Pt2CuZn (space group No. 139), Pt_Cu^{0} defect, supercell of 32 atoms; DFT (PBEsol); near-Fermi-level density of states (DOS, window half-width ≈ 0.4 eV) 0.495 states/eV per atom
B11 TiAu (space group P4/nmm), Co substituting for Ti, 1 in 16; DFT (r2SCAN); near-Fermi-level density of states (DOS, window half-width ≈ 0.4 eV) 0.592 states/eV per atom; spin polarization near the Fermi level 2.90 %; net spin magnetisation per cell 3.088 μ_B; largest local magnetic moment (spin contribution) 1.950 μ_B
Y4CuIn (space group P21/m), Sc substituting for Y (12-fold site), 1 in 16; HSEsol; near-Fermi-level density of states (DOS, window half-width ≈ 0.4 eV) 0.621 states/eV per atom
Sr2CuAgZn (space group No. 8); HISS; near-Fermi-level density of states (DOS, window half-width ≈ 0.4 eV) 0.442 states/eV per atom; Sr2Cu2Zn–Sr2Ag2Zn mixing energy (Immm endmembers as reference) 7.614 meV/atom
YAg4Al8 (space group No. 12), V_Al^{0} defect (12-fold site), supercell of 26 atoms; DFT (PBEsol); near-Fermi-level density of states (DOS, window half-width ≈ 0.4 eV) 0.281 states/eV per atom
Sc6C2PSe3 (space group No. 2), Sc_i^{0} defect, supercell of 36 atoms; DFT (r2SCAN); near-Fermi-level density of states (DOS, window half-width ≈ 0.4 eV) 0.349 states/eV per atom
tetragonal Pt2Si, Zn_Pt defect, dopant: Zn, 12.5%; DFT (LDA); near-Fermi-level density of states (DOS, window half-width ≈ 0.4 eV) 0.349 states/eV per atom
RuCo3Si8 (space group No. 69), Si_Co^{0} defect (site 2 of 2), supercell of 24 atoms; DFT (PBEsol); near-Fermi-level density of states (DOS, window half-width ≈ 0.4 eV) 0.318 states/eV per atom
PtSeTe (space group P-3m1), neutral Te-on-Pt antisite (next to 3 Se and 3 Te), 36-atom cell; DFT (LDA); near-Fermi-level density of states (DOS, window half-width ≈ 0.4 eV) 0.365 states/eV per atom
Zr2Si2TeSe (space group No. 99), S_Se defect, dopant: S, 25%; WC (remark: doubtful: differences from other cells or methods may come from unequal k-meshes, smearings or other settings); near-Fermi-level density of states (DOS, window half-width ≈ 0.4 eV) 0.194 states/eV per atom
Mg2ScCu (space group No. 99), Cu_Mg^{0} defect (12-fold site), supercell of 32 atoms; hybrid DFT (HSE06); near-Fermi-level density of states (DOS, window half-width ≈ 0.4 eV) 0.433 states/eV per atom
Fe3ZnAl4 (space group No. 123); DFT (PBEsol); near-Fermi-level density of states (DOS, window half-width ≈ 0.4 eV) 0.818 states/eV per atom; largest local magnetic moment (spin contribution) 0.000 μ_B
YZrSb (space group No. 139); mBEEF; near-Fermi-level density of states (DOS, window half-width ≈ 0.4 eV) 0.920 states/eV per atom
CsTi5Se8 (space group No. 12), As_Se defect (site 3 of 4), 1 out of 16; hybrid DFT (HSE06); near-Fermi-level density of states (DOS, window half-width ≈ 0.4 eV) 0.312 states/eV per atom
Ti4NbC4 (space group No. 87); BEEF-vdW; near-Fermi-level density of states (DOS, window half-width ≈ 0.4 eV) 0.391 states/eV per atom
Pd4Ga3Ge (space group No. 146); OFR2; near-Fermi-level density of states (DOS, window half-width ≈ 0.4 eV) 0.240 states/eV per atom
MgV2O4 (space group I41/amd), Cu substituting for V, 1 in 8; HSE03; near-Fermi-level density of states (DOS, window half-width ≈ 0.4 eV) 0.109 states/eV per atom; net spin magnetisation per cell 0.000 μ_B; largest local magnetic moment (spin contribution) 1.632 μ_B
CaIrCoSi2 (space group No. 119), V_Si^{0} defect, supercell of 25 atoms; DFT (PBEsol); near-Fermi-level density of states (DOS, window half-width ≈ 0.4 eV) 0.547 states/eV per atom
Pd3Al (space group No. 221); DFT (r2SCAN); near-Fermi-level density of states (DOS, window half-width ≈ 0.4 eV) 0.692 states/eV per atom; arithmetic mean of the Voigt and Reuss shear moduli 53.30 GPa; modulus of elasticity (Hill average) 145.8 GPa; stiffness matrix element C11 216.4 GPa; stiffness matrix element C12 166.9 GPa; stiffness matrix element C44 88.52 GPa
MgCo (space group No. 227), Co_Mg^{0} defect, supercell of 24 atoms; DFT (r2SCAN) (remark: doubtful: the cells may differ in a second way, such as a distortion that only some of them made, so their differences needn't come from the stated change); near-Fermi-level density of states (DOS, window half-width ≈ 0.4 eV) 0.637 states/eV per atom; spin polarization near the Fermi level -46.94 %
Ba2Mg3Al (space group No. 166), Mg_Ba^{0} defect, supercell of 24 atoms; SCAN+rVV10; near-Fermi-level density of states (DOS, window half-width ≈ 0.4 eV) 0.719 states/eV per atom
Sc3PdO (space group No. 63), V_Sc^{0} defect (14-fold site), supercell of 30 atoms; DFT (PBEsol); near-Fermi-level density of states (DOS, window half-width ≈ 0.4 eV) 0.840 states/eV per atom
Rh4InSe8 (space group No. 216); DFT (LDA); near-Fermi-level density of states (DOS, window half-width ≈ 0.4 eV) 0.555 states/eV per atom
Hf3Au2CuAl3 (space group No. 157), V_Al^{0} defect, supercell of 27 atoms; DFT (PBEsol); near-Fermi-level density of states (DOS, window half-width ≈ 0.4 eV) 0.495 states/eV per atom